compound & symmetry & system & theory & remark & result \\
\hline
TaV3O8 & Cmmm & +1.6% biaxial strain in the (100) plane & PBEsol & doubtful: the average over energy may be far from the value at the Fermi level itself, and can even change the other way & electronic DOS in a window of about ±0.4 eV centered on the Fermi energy 0.460 states/eV per atom; electron spin polarization in an energy window around EF 94.54 % \\
Co3Pd & Imm2 & spins alternating (100) planes & PBE & - & electronic DOS in a window of about ±0.4 eV centered on the Fermi energy 1.874 states/eV per atom; largest on-site spin moment 1.676 μ_B \\
monoclinic NiCo3Si8 & No. 12 & +1% equibiaxial strain in (001), other strain components zero & PBEsol & - & electronic DOS in a window of about ±0.4 eV centered on the Fermi energy 0.273 states/eV per atom; E(ε) − E(0) 3.173 meV/atom; direction-averaged in-plane stress σip (positive for tension) 4.074 GPa \\
MgCo3Ni3Sn6 & Cmm2 & -1.6% biaxial strain in the (001) plane & PBEsol & - & electronic DOS in a window of about ±0.4 eV centered on the Fermi energy 0.588 states/eV per atom; electron spin polarization in an energy window around EF -4.96 %; largest on-site spin moment 0.429 μ_B; E(ε) − E(0) 6.966 meV/atom; direction-averaged in-plane stress σip (positive for tension) -4.450 GPa \\
Pt4Bi7Sb & R3 & - & PBE & - & electronic DOS in a window of about ±0.4 eV centered on the Fermi energy 0.385 states/eV per atom \\
Si4C3Ge & P63mc & - & LDA & - & electronic DOS in a window of about ±0.4 eV centered on the Fermi energy 0.200 states/eV per atom \\
B2 CdCa & - & - & LDA & - & electronic DOS in a window of about ±0.4 eV centered on the Fermi energy 0.646 states/eV per atom \\
rhombohedral Nb3Ta4C7 & No. 166 & +2% equibiaxial strain in (0001), other strain components zero & PBE & - & electronic DOS in a window of about ±0.4 eV centered on the Fermi energy 0.354 states/eV per atom; E(ε) − E(0) 20.03 meV/atom; direction-averaged in-plane stress σip (positive for tension) 13.60 GPa \\
monoclinic ordered Si0.5Sn0.5 & No. 8 & biaxial ε∥ = +1%, (001) plane & revTPSS & doubtful & electronic DOS in a window of about ±0.4 eV centered on the Fermi energy 0.429 states/eV per atom; E(ε) − E(0) 0.805 meV/atom \\
monoclinic Ta6CN5 & No. 10 & - & SCAN & - & electronic DOS in a window of about ±0.4 eV centered on the Fermi energy 0.352 states/eV per atom \\
Pb5Ge7 & P3 & - & SCAN & - & electronic DOS in a window of about ±0.4 eV centered on the Fermi energy 0.260 states/eV per atom \\
orthorhombic InB5P6 & No. 38 & - & LDA & - & electronic DOS in a window of about ±0.4 eV centered on the Fermi energy 0.100 states/eV per atom \\
Pd2Ni3 & C2/m & spins ferromagnetic & WC & - & electronic DOS in a window of about ±0.4 eV centered on the Fermi energy 1.449 states/eV per atom; electron spin polarization in an energy window around EF -66.74 %; largest on-site spin moment 0.781 μ_B \\
HfZrTi2Si8 & Amm2 & +2% biaxial strain in the (001) plane, other dimensions held & PBE & - & electronic DOS in a window of about ±0.4 eV centered on the Fermi energy 0.298 states/eV per atom \\
GeSi5C5Sn & P3m1 & +1% biaxial strain in the (0001) plane & PW91 & - & electronic DOS in a window of about ±0.4 eV centered on the Fermi energy 0.113 states/eV per atom \\
monoclinic ordered Hf0.125Ti0.875Si & No. 6 & [100] axis strained uniaxially by -0.8% & PBE & - & electronic DOS in a window of about ±0.4 eV centered on the Fermi energy 0.403 states/eV per atom; E(ε) − E(0) 0.810 meV/atom; σ (uniaxial, tension positive) -2.130 GPa \\
orthorhombic WPO5 & No. 62 & biaxial ε∥ = -0.5%, (001) plane & PBEsol & doubtful & electronic DOS in a window of about ±0.4 eV centered on the Fermi energy 0.366 states/eV per atom \\
ZnSnS2 & P4mm & - & LDA & - & electronic DOS in a window of about ±0.4 eV centered on the Fermi energy 0.192 states/eV per atom \\
hexagonal tantalum diboride & No. 194 & - & WC & - & electronic DOS in a window of about ±0.4 eV centered on the Fermi energy 0.098 states/eV per atom \\
Ti3C2Si MAX phase & - & biaxial ε∥ = +3%, (0001) plane & PBE & - & electronic DOS in a window of about ±0.4 eV centered on the Fermi energy 0.327 states/eV per atom; E(ε) − E(0) 25.21 meV/atom; direction-averaged in-plane stress σip (positive for tension) 10.74 GPa \\
monoclinic ordered W0.5Mo0.5N & No. 12 & +1% [010] uniaxial strain, lateral dimensions fixed & revPBE & doubtful: the average over energy may be far from the value at the Fermi level itself, and can even change the other way & electronic DOS in a window of about ±0.4 eV centered on the Fermi energy 0.464 states/eV per atom \\
orthorhombic TaNb2GeO8 & No. 25 & under 4 GPa pressure & PBEsol & - & electronic DOS in a window of about ±0.4 eV centered on the Fermi energy 0.368 states/eV per atom \\
hexagonal NbPCl & No. 187 & under 6 GPa pressure & PBE+D3(BJ) & - & electronic DOS in a window of about ±0.4 eV centered on the Fermi energy 0.588 states/eV per atom \\
TiTaW2Co12 & Amm2 & +1.5% biaxial strain in the (001) plane & LDA & - & electronic DOS in a window of about ±0.4 eV centered on the Fermi energy 1.006 states/eV per atom \\